Calculated properties

r2SCAN meta-GGA run on tetragonal Ca₂Cu₃AlSi₄ (space group No. 115) finished: average interband ε₂ between 800 and 2500 nm = 16
r2SCAN meta-GGA run on tetragonal VNi₄Pt₄ (space group No. 139) finished: average interband ε₂ between 800 and 2500 nm = 66
r2SCAN meta-GGA run on orthorhombic HfTiZn₂In (space group No. 38) finished: average interband ε₂ between 800 and 2500 nm = 31
r2SCAN meta-GGA run on monoclinic ordered Hf₀.₅Zr₂.₅N₂ (space group No. 12) finished: average interband ε₂ between 800 and 2500 nm = 30
r2SCAN meta-GGA run on rhombohedral Y₄RuCu₂In (space group No. 166) finished: average interband ε₂ between 800 and 2500 nm = 36
r2SCAN meta-GGA run on Sc5Ru3 (space group P4/mmm) finished: average interband ε₂ between 800 and 2500 nm = 32
r2SCAN meta-GGA run on Sc3Co2Al (space group P4/mmm) finished: average interband ε₂ between 800 and 2500 nm = 27
r2SCAN meta-GGA run on tetragonal Ta₄CrMn₃ (space group No. 123) finished: average interband ε₂ between 800 and 2500 nm = 21
r2SCAN meta-GGA run on orthorhombic Y₄GeCSb (space group No. 63) finished: average interband ε₂ between 800 and 2500 nm = 15
r2SCAN meta-GGA run on hexagonal TiRhIr (space group No. 194) finished: average interband ε₂ between 800 and 2500 nm = 27
r2SCAN meta-GGA run on rhombohedral VB₃ (space group No. 166) finished: average interband ε₂ between 800 and 2500 nm = 45
r2SCAN+rVV10 run on La3Se2S (space group P-3m1) finished: average interband ε₂ between 800 and 2500 nm = 5.6
r2SCAN meta-GGA run on tetragonal La₂Zn₄Ge₃Si (space group No. 115) finished: average interband ε₂ between 800 and 2500 nm = 33
r2SCAN meta-GGA run on rhombohedral YAgAl₂ (space group No. 166) finished: average interband ε₂ between 800 and 2500 nm = 33
r2SCAN+rVV10 run on monoclinic Y₃InTe (space group No. 11) finished: average interband ε₂ between 800 and 2500 nm = 26
r2SCAN meta-GGA run on hexagonal ErPtSn (space group No. 189) finished: average interband ε₂ between 800 and 2500 nm = 16